Formula	System	Method	Remark	Result
amorphous SiO2 with 4.1 Si-CH3 per nm²	recoil ejection of H from the surface, PKA: outermost H with 1 H–C bond to the surface, E_PKA = 5.086 eV, direction: outward normal, cell: 1.45 nm², temperature: 0 K, one trajectory	r2SCAN molecular dynamics	a learned potential made the glass	PE gain (t = 1.83 fs) 1.56 eV; PE gain (t = 4.27 fs) 3.51 eV; PE gain (t = 8.17 fs) 4.38 eV; PE gain (t = 16.93 fs) 4.57 eV; PE gain (t = 31.77 fs) 4.70 eV
bare W(100) slab	one impact of a neutral 25 eV He atom, incident along the normal, on a line that passes 0.19 Å from W 1.5 Å below the top and 0.21 Å from W 4.7 Å below the top, slab at 0 K, depths below the host's highest atom, negative above it	r2SCAN molecular dynamics	one trajectory, not a mean	PE gain (t = 11.1 fs) 23.41 eV; PE gain (t = 13.7 fs) 5.23 eV; PE gain (t = 17.8 fs) 1.35 eV; PE gain (t = 19.8 fs) 0.71 eV; PE gain (t = 21.8 fs) 0.45 eV; PE gain (t = 25.6 fs) 0.36 eV
Si(100)-(2×1), with one Cl on each dimer atom	one impact of a neutral 25 eV Ar atom, incident along the normal, on a line that passes 1.91 Å from Si 1.2 Å below the top and 0.14 Å from Si 2.5 Å below the top, slab at 0 K, depths below the host's highest atom, negative above it	r2SCAN molecular dynamics	one trajectory, not a mean	PE gain (t = 37.3 fs) 1.23 eV; PE gain (t = 43.4 fs) 3.57 eV; PE gain (t = 57.3 fs) 13.94 eV; PE gain (t = 103.3 fs) 17.83 eV; PE gain (t = 269.2 fs) 14.60 eV; PE gain (t = 389.2 fs) 12.65 eV
bare Pt(111) slab	one impact of a neutral 6.8 eV Xe atom, incident axis tilted 30° from the surface normal, two top-layer Pt atoms 1.38 and 1.86 Å off axis, slab T = 0 K, depth from the top host atom (+ below, − above)	r2SCAN molecular dynamics	one trajectory, not a mean	PE gain (t = 122.8 fs) 2.16 eV; PE gain (t = 152.8 fs) 2.35 eV; PE gain (t = 211.7 fs) 2.11 eV; PE gain (t = 240.4 fs) 1.99 eV; PE gain (t = 269.2 fs) 1.90 eV; PE gain (t = 327 fs) 1.21 eV